Simulation summary

With PBEsol ΔSCF on r2SCAN+rVV10 geometries, we obtain for a V atom (in Cl2OV; bonded to O and 2 Cl, and to 3 O of the surface) of the adsorbed product of the step O-H* + VOCl3 → O-VOCl2* + HCl on hydroxylated α-Al2O3 (0001) facet with bridge-bonded OH at a surface concentration of 15.3/nm² (coverage = 0.73/nm2) (remark: its lab check passed, but had no case like this; its calibration, in a metal, may not carry over; the product may have lower forms; less sure, as electrons probably drifted into a level that the hole pulls down; less sure for a transition metal in a compound) a core-level V 2p3/2 binding energy (from the vacuum level of the adsorbate-free surface, calibrated to one measured line) of 520.56 eV. With HSE06 on r2SCAN geometries, we obtain for a Zn atom (bonded to 4 O; 2.98 Å from the defect) at an O vacancy with one H 2.7 Å away (charge -1; as H on metal; the missing O was bonded to 1 In, 1 Ga and 1 Zn; the metals nearest to the vacant site are In at 1.3 Å, Ga at 1.6 Å, Zn at 2.7 Å, In at 3.1 Å and Ga at 3.4 Å) in amorphous phase of InGaZnO4 (270 K/ps quench) (remark: such values missed their lab check; a learned potential made the glass; metals trap two of the electrons, and in HSE06 such forms are almost never as stable as charge +1) a quadrupole coupling C_Q of ⁶⁷Zn of -24.0 MHz.